We ran PBEsol on MgCdZnO3 in P2_1 (remark: doubtful: it relaxed to a cell whose proportions differ from the given one's by over 8%) and found that its B_0 is 117 GPa. We ran MACE-MPA-0 (machine-learned potential) on MnPtNi2 in C2/m and found that its B_0 is 171 GPa. When SnSi5 in P3m1 is calculated with PBEsol, the B_0 is 79 GPa. We ran LDA on Cd2AsCl in R3m (remark: doubtful: the cell is unstable against strain in DFT) and found that its B_0 is 38 GPa. When KRu2S6 in Fd-3m is calculated with MACE-MPA-0 (machine-learned potential), the B_0 is 44 GPa. When Cu3Co3Ni4 in P4mm is calculated with MACE-MPA-0 (machine-learned potential), the B_0 is 176 GPa. We ran SevenNet-0 (machine-learned potential) on Mn2RhCo in Fm-3m and found that its B_0 is 216 GPa. We ran PET-MAD-S 1.6+D3(BJ) (machine-learned potential) on Al6PAs3Sb2 in Pmm2 and found that its B_0 is 65 GPa.